InScSe$_2$ (R3m), valence-band holes by r2SCAN with spin–orbit coupling (remark: The undoped crystal's own electrons and holes change the coefficient by 10 μV/K or more up to 10¹⁹ per cm³ at 300 K, up to 10¹⁹ at 600 K and up to 10²⁰ at 900 K, and the second set's often at heavier doping and lower temperature too. Those values, of which some even have their sign reversed, hang on the gap, and on giving electrons and holes the same relaxation time. r2SCAN usually makes a gap too narrow. HSE06 gives these bands a gap of 0.36 eV) => S at carrier concentration 1e+18 cm⁻³ and T = 300 K 28 uV/K, S at carrier concentration 1e+19 cm⁻³ and T = 300 K 127 uV/K, S at carrier concentration 1e+20 cm⁻³ and T = 300 K 41 uV/K
3R-CuYO$_2$, valence-band holes by r2SCAN with spin–orbit coupling => S at carrier concentration 1e+18 cm⁻³ and T = 300 K 811 uV/K, S at carrier concentration 1e+19 cm⁻³ and T = 300 K 613 uV/K, S at carrier concentration 1e+20 cm⁻³ and T = 300 K 414 uV/K, S at carrier concentration 1e+21 cm⁻³ and T = 300 K 217 uV/K
CdO (P3m1), electrons by HSE06 with spin–orbit coupling => S at carrier concentration 1e+18 cm⁻³ and T = 300 K -262 uV/K, S at carrier concentration 1e+19 cm⁻³ and T = 300 K -99 uV/K, S at carrier concentration 1e+20 cm⁻³ and T = 300 K -29 uV/K
Ag2HfTeO6 (R3), holes by HSE06 with spin–orbit coupling => S at carrier concentration 1e+18 cm⁻³ and T = 300 K 779 uV/K, S at carrier concentration 1e+19 cm⁻³ and T = 300 K 580 uV/K, S at carrier concentration 1e+20 cm⁻³ and T = 300 K 382 uV/K, S at carrier concentration 1e+21 cm⁻³ and T = 300 K 188 uV/K
SrB$_2$O$_4$ (P2$_1$/c), valence-band holes by r2SCAN with spin–orbit coupling (remark: The holes are so heavy that they may hop rather than move in bands, which the calculation assumes) => S at carrier concentration 1e+18 cm⁻³ and T = 300 K 783 uV/K, S at carrier concentration 1e+19 cm⁻³ and T = 300 K 585 uV/K, S at carrier concentration 1e+20 cm⁻³ and T = 300 K 387 uV/K, S at carrier concentration 1e+21 cm⁻³ and T = 300 K 192 uV/K
Sr$_2$GeSe$_4$ (Ama2), valence-band holes by r2SCAN with spin–orbit coupling => S at carrier concentration 1e+18 cm⁻³ and T = 300 K 593 uV/K, S at carrier concentration 1e+19 cm⁻³ and T = 300 K 398 uV/K, S at carrier concentration 1e+20 cm⁻³ and T = 300 K 221 uV/K, S at carrier concentration 1e+21 cm⁻³ and T = 300 K 76 uV/K
willemite-type Zn$_2$GeO$_4$, electron transport by HSE06 with spin–orbit coupling => S at carrier concentration 1e+18 cm⁻³ and T = 300 K -350 uV/K, S at carrier concentration 1e+19 cm⁻³ and T = 300 K -166 uV/K, S at carrier concentration 1e+20 cm⁻³ and T = 300 K -47 uV/K
ZnIn2TeSe3 (P1), holes by HSE06 with spin–orbit coupling => S at carrier concentration 1e+18 cm⁻³ and T = 300 K 408 uV/K, S at carrier concentration 1e+19 cm⁻³ and T = 300 K 222 uV/K, S at carrier concentration 1e+20 cm⁻³ and T = 300 K 90 uV/K, S at carrier concentration 1e+21 cm⁻³ and T = 300 K 41 uV/K
SnInAuS$_3$ (Cmcm), valence-band holes by r2SCAN with spin–orbit coupling (remark: The undoped crystal's own electrons and holes change the coefficient by 10 μV/K or more up to 10¹⁸ per cm³ at 900 K, and the second set's often at heavier doping and lower temperature too. Those values hang on the gap, and on giving electrons and holes the same relaxation time. r2SCAN usually makes a gap too narrow. HSE06 gives these bands a gap of 1.26 eV) => S at carrier concentration 1e+18 cm⁻³ and T = 300 K 474 uV/K, S at carrier concentration 1e+19 cm⁻³ and T = 300 K 279 uV/K, S at carrier concentration 1e+20 cm⁻³ and T = 300 K 110 uV/K, S at carrier concentration 1e+21 cm⁻³ and T = 300 K 30 uV/K
AlHg$_2$AgS$_4$ (I$\bar{4}$2m), valence-band holes by r2SCAN with spin–orbit coupling (remark: The undoped crystal's own electrons and holes change the coefficient by 10 μV/K or more up to 10¹⁹ per cm³ at 900 K, and the second set's often at heavier doping and lower temperature too. Those values, of which some even have their sign reversed, hang on the gap, and on giving electrons and holes the same relaxation time. r2SCAN usually makes a gap too narrow. HSE06 gives these bands a gap of 1.55 eV) => S at carrier concentration 1e+18 cm⁻³ and T = 300 K 707 uV/K, S at carrier concentration 1e+19 cm⁻³ and T = 300 K 509 uV/K, S at carrier concentration 1e+20 cm⁻³ and T = 300 K 314 uV/K, S at carrier concentration 1e+21 cm⁻³ and T = 300 K 136 uV/K
AlGaTe$_2$ (P$\bar{6}$m2), valence-band holes by r2SCAN with spin–orbit coupling (remark: The undoped crystal's own electrons and holes change the coefficient by 10 μV/K or more up to 10¹⁸ per cm³ at 900 K, and the second set's often at heavier doping and lower temperature too. Those values hang on the gap, and on giving electrons and holes the same relaxation time. r2SCAN usually makes a gap too narrow. HSE06 gives these bands a gap of 1.10 eV) => S at carrier concentration 1e+18 cm⁻³ and T = 300 K 385 uV/K, S at carrier concentration 1e+19 cm⁻³ and T = 300 K 198 uV/K, S at carrier concentration 1e+20 cm⁻³ and T = 300 K 65 uV/K
MnAgO$_4$ (P2$_1$/c), valence-band holes by HSE06 with spin–orbit coupling => S at carrier concentration 1e+18 cm⁻³ and T = 300 K 642 uV/K, S at carrier concentration 1e+19 cm⁻³ and T = 300 K 444 uV/K, S at carrier concentration 1e+20 cm⁻³ and T = 300 K 250 uV/K, S at carrier concentration 1e+21 cm⁻³ and T = 300 K 77 uV/K
Ba2NCl (R-3m), electrons by HSE06 with spin–orbit coupling => S at carrier concentration 1e+18 cm⁻³ and T = 300 K -528 uV/K, S at carrier concentration 1e+19 cm⁻³ and T = 300 K -331 uV/K, S at carrier concentration 1e+20 cm⁻³ and T = 300 K -150 uV/K, S at carrier concentration 1e+21 cm⁻³ and T = 300 K -40 uV/K
Mo$_3$MgS$_4$ (P$\bar{1}$), valence-band holes by HSE06 with spin–orbit coupling => S at carrier concentration 1e+18 cm⁻³ and T = 300 K 618 uV/K, S at carrier concentration 1e+19 cm⁻³ and T = 300 K 421 uV/K, S at carrier concentration 1e+20 cm⁻³ and T = 300 K 235 uV/K, S at carrier concentration 1e+21 cm⁻³ and T = 300 K 89 uV/K
Na$_2$PtO$_6$H$_6$ (P$\bar{3}$), valence-band holes by r2SCAN with spin–orbit coupling (remark: The holes are so heavy that they may hop rather than move in bands, which the calculation assumes) => S at carrier concentration 1e+18 cm⁻³ and T = 300 K 808 uV/K, S at carrier concentration 1e+19 cm⁻³ and T = 300 K 609 uV/K, S at carrier concentration 1e+20 cm⁻³ and T = 300 K 411 uV/K, S at carrier concentration 1e+21 cm⁻³ and T = 300 K 213 uV/K
AgYF$_4$ (P4/mmm), electron transport by HSE06 with spin–orbit coupling => S at carrier concentration 1e+18 cm⁻³ and T = 300 K -422 uV/K, S at carrier concentration 1e+19 cm⁻³ and T = 300 K -230 uV/K, S at carrier concentration 1e+20 cm⁻³ and T = 300 K -78 uV/K